Simulation summary

Formula & Case & Method & Remark & Result \\
\hline
amorphous multicomponent oxide with In, Ga and Zn cations in a mole ratio of 5:1:6 & 6 Ga atoms, pristine, quenched model 4 & LAK on r²SCAN geometries & such values missed their lab check; a learned potential made the glass & average absolute nuclear quadrupole coupling constant C_Q of ⁷¹Ga across all sites 16.0 MHz; mean abs(C_Q) of ⁷¹Ga (5 sites, Ga–O CN = 4) 17.1 MHz \\
amorphous InGaZnO4 (cooled at 270 K/ps) & 24 Ga atoms, defect-free, quenched sample 8 & DFT (r2SCAN) & such values missed their lab check; a learned potential made the glass & average absolute nuclear quadrupole coupling constant C_Q of ⁷¹Ga across all sites 16.8 MHz; mean abs(C_Q) of ⁷¹Ga (17 sites, Ga–O CN = 4) 16.7 MHz; mean abs(C_Q) of ⁷¹Ga (6 sites, Ga–O CN = 5) 18.7 MHz \\
amorphous multicomponent oxide with In, Ga and Zn cations in a mole ratio of 2:2:1 & 28 Ga atoms, pristine, quenched model 4 & LAK on r²SCAN geometries & such values missed their lab check; a learned potential made the glass & average absolute nuclear quadrupole coupling constant C_Q of ⁷¹Ga across all sites 16.4 MHz; mean abs(C_Q) of ⁷¹Ga (21 sites, Ga–O CN = 4) 17.0 MHz; mean abs(C_Q) of ⁷¹Ga (7 sites, Ga–O CN = 5) 14.9 MHz \\
amorphous multicomponent oxide with In, Ga and Zn cations in a mole ratio of 3:1:2 & 12 Ga atoms, pristine, quenched model 3 & HSE06 on r²SCAN geometries & such values missed their lab check; a learned potential made the glass & average absolute nuclear quadrupole coupling constant C_Q of ⁷¹Ga across all sites 13.0 MHz; mean abs(C_Q) of ⁷¹Ga (10 sites, Ga–O CN = 4) 13.1 MHz \\
amorphous multicomponent oxide with In, Ga and Zn cations in a mole ratio of 5:1:3 & 8 Ga atoms, pristine, quenched model 2 & HSE06 on r²SCAN geometries & such values missed their lab check; a learned potential made the glass & average absolute nuclear quadrupole coupling constant C_Q of ⁷¹Ga across all sites 15.2 MHz \\
non-crystalline In-Ga oxide of metal composition In:Ga = 3:1 & pristine structure & HSE06 on r²SCAN geometries & such values missed their lab check; a learned potential made the glass & mean size of the quadrupole coupling C_Q of ⁷¹Ga (highest of 4 quenched samples) 18.2 MHz; scatter (1σ) of the mean size of the quadrupole coupling C_Q of ⁷¹Ga (over 4 quenched samples) 1.2 MHz \\
amorphous multicomponent oxide with In, Ga and Zn cations in a mole ratio of 1:1:2 & 18 Ga atoms, pristine, quenched model 3 & HSE06 on r²SCAN geometries & such values missed their lab check; a learned potential made the glass & average absolute nuclear quadrupole coupling constant C_Q of ⁷¹Ga across all sites 17.6 MHz; mean abs(C_Q) of ⁷¹Ga (13 sites, Ga–O CN = 4) 15.8 MHz; mean abs(C_Q) of ⁷¹Ga (5 sites, Ga–O CN = 5) 22.1 MHz \\
amorphous In-Ga-Zn oxide (In:Ga:Zn = 1:3:2) & 36 Ga atoms, defect-free, quenched sample 4 & r²SCAN with semicore states & such values missed their lab check; a learned potential made the glass & average absolute nuclear quadrupole coupling constant C_Q of ⁷¹Ga across all sites 17.7 MHz; mean abs(C_Q) of ⁷¹Ga (30 sites, Ga–O CN = 4) 17.1 MHz; mean abs(C_Q) of ⁷¹Ga (6 sites, Ga–O CN = 5) 20.8 MHz \\
amorphous multicomponent oxide with In, Ga and Zn cations in a mole ratio of 2:1:2 & 14 Ga atoms, pristine, quenched model 2 & HSE06 on r²SCAN geometries & such values missed their lab check; a learned potential made the glass & average absolute nuclear quadrupole coupling constant C_Q of ⁷¹Ga across all sites 17.9 MHz; mean abs(C_Q) of ⁷¹Ga (7 sites, Ga–O CN = 4) 16.2 MHz; mean abs(C_Q) of ⁷¹Ga (7 sites, Ga–O CN = 5) 19.6 MHz \\